Compound, Case, Functional, Remark, "Singlet–triplet splitting ΔEST (singlet minus triplet, no ZPE) [eV]"
gaseous Ta(SH), name: (sulfanyl)tantalum, B2GP-PLYP-D3(BJ)//ωB97X-D3(BJ), "the singlet is spin-contaminated, so the true gap is probably about twice this; a ground state's spin is unsure; spin-contaminated", 0.32
gaseous V(O)H, name: hydridooxovanadium, B2GP-PLYP-D3(BJ)//ωB97X-D3(BJ), "the singlet is spin-contaminated, so the true gap is probably about twice this", 0.32
gaseous S(OH)⁺, "triplet, cation of: hydroxosulfur", B2GP-PLYP-D3(BJ)//ωB97X-D3(BJ), "the singlet is spin-contaminated, so the true gap is probably about twice this", 0.32
gaseous Mo(NtBu)Br2, name: dibromo(tert-butylimido)molybdenum, PBE0-D3(BJ)//ωB97X-D3(BJ), "the singlet is spin-contaminated, so the true gap is probably about twice this", 0.30
gaseous Nb(NEt2)2⁻, "triplet, anion of: bis(diethylamido)niobium", PBE0-D3(BJ)//ωB97X-D3(BJ), "the singlet is spin-contaminated, so the true gap is probably about twice this", 0.29
gaseous ZrMe⁺, "triplet, cation of: methylzirconium", ωB97M-V//ωB97X-D3(BJ), "the singlet is spin-contaminated, so the true gap is probably about twice this", 0.17
gaseous W(NO)⁻, "triplet, anion of: nitrosyltungsten", B2GP-PLYP-D3(BJ)//ωB97X-D3(BJ), "the singlet is spin-contaminated, so the true gap is probably about twice this; a ground state's spin is unsure", -0.29
gaseous MoOCl(NMe2), name: chloro(dimethylamido)oxomolybdenum, r2SCAN-D4//ωB97X-D3(BJ), "the singlet is spin-contaminated, so the true gap may differ much; a ground state's spin is unsure", 0.06
gaseous MoBr(CO)2⁻, "triplet, anion of: bromodicarbonylmolybdenum", r2SCAN-D4//ωB97X-D3(BJ), "the singlet is spin-contaminated, so the true gap may differ much", 0.11
gaseous Ni(O2CH)⁺, "triplet, cation of: (formato)nickel", PBE0-D3(BJ)//ωB97X-D3(BJ), "the singlet is spin-contaminated, so the true gap may differ much", 0.33
gaseous RuF2(OH)⁺, "triplet, cation of: difluoro(hydroxo)ruthenium", PBE0-D3(BJ)//ωB97X-D3(BJ), "the singlet is spin-contaminated, so the true gap is probably about twice this", 0.33
gaseous Zr(OMe)⁻, "triplet, anion of: methoxozirconium", PBE0-D3(BJ)//ωB97X-D3(BJ), "the singlet is spin-contaminated, so the true gap is probably about twice this", 0.26
gaseous Mo(NtBu)(NMe2)⁺, "triplet, cation of: (tert-butylimido)(dimethylamido)molybdenum", PBE0-D3(BJ)//ωB97X-D3(BJ), "the singlet is spin-contaminated, so the true gap may differ much; a ground state's spin is unsure", 0.36
gaseous TiHF, name: fluorohydridotitanium, ωB97M-V//ωB97X-D3(BJ), "the singlet is spin-contaminated, so the true gap is probably about twice this", 0.36
gaseous RuF2(NH2)⁺, "triplet, cation of: amidodifluororuthenium", PBE0-D3(BJ)//ωB97X-D3(BJ), "the singlet is spin-contaminated, so the true gap is probably about twice this", 0.36
gaseous IrH2Cl2⁺, "triplet, cation of: dichlorodihydridoiridium", ωB97M-V//ωB97X-D3(BJ), "the singlet is spin-contaminated, so the true gap is probably about twice this", 0.51